Computed values

Formula  Symmetry  System  Theory  Remark  Result
PbSnSe2  P21/c, No. 14  temperature: 300  r2SCAN+rVV10  -  largest eigenvalue of κ_lat (r2SCAN, phonon BTE, T = 300 K) 1.40 W/m-K; isotope-pure κph at T = 300 K, averaged over directions (BTE, r2SCAN) 1.03 W/m-K; Γ_4ph/Γ_total of heat-carrying phonons at 300 K (r2SCAN, BTE) 11.0 %; MFP below which phonons contribute 50% of κ_lat at 300 K (r²SCAN, BTE) 11.5 nm; κL along a at 300 K (BTE, r2SCAN) 1.15 W/m-K; κ_lat,b (300 K, BTE, r2SCAN) 0.59 W/m-K
Mg2HgAs2  I41/acd  (110) surface  DFT-r2SCAN  -  specific surface energy 0.5 J/m^2
BaMgTe2  I-42d, No. 122  -  r2SCAN+rVV10  -  V/N 37 Å³ per atom
KTaSe2  P63/mmc, No. 194  -  r2SCAN+rVV10  -  G 46 GPa; Young's modulus 113 GPa
PtTl2  Fm-3m  -  DFT-r2SCAN  -  G 19 GPa; Young's modulus 51 GPa
BaAg2(O2)Br2  I4/mmm, No. 139  -  BSE on r2SCAN  -  oxygen K-edge XANES linear dichroic signal 13.28 Mb; redshift of the first oxygen K-edge peak from the conduction band onset by the Bethe-Salpeter equation 1.5 eV
Ag2ZnSiTe4  I-4, No. 82  -  DFT-r2SCAN  -  mass per unit volume 5.70 g/cm3; decomposition energy (negative if stable) -7 meV atom⁻¹; E_coh per atom 2.85 eV atom⁻¹
ScMo2C2H  P-3m1, No. 164  spin-orbit: if heavy  isotropic Eliashberg theory in r2SCAN  -  isotropic Eliashberg Tc 11.4 K
Sc3B5C  P-62m, No. 189  (30-32) surface plane  DFT-r2SCAN  -  work function 3.5 eV
Cs6CdIn6Sn6  R-3  -  DFT-r2SCAN  -  V/N 42 Å³ per atom
Mg3GaN  Pm-3m, No. 221  -  DFT-r2SCAN  -  G 59 GPa; Young's modulus 143 GPa
Hf(SeO3)2  P-3  -  DD-RSH-CAM with spin-orbit coupling  -  computed band gap 6.8 eV
AlPO4  P21, No. 4  (2 0 -1) surface plane  r2SCAN+rVV10  -  specific surface energy 1.4 J/m^2
LuCuZn2Te4  R3m, No. 160  (0001) surface plane  r2SCAN+rVV10  may be polar  specific surface energy 0.6 J/m^2
TeO2  C2/c, No. 15  -  HSE06+D3  -  magnetization M 0.0 μB/atom
Sc5Ta2B12  Immm, No. 71  (1 1 0) surface plane  DFT-r2SCAN  -  specific surface energy 2.8 J/m^2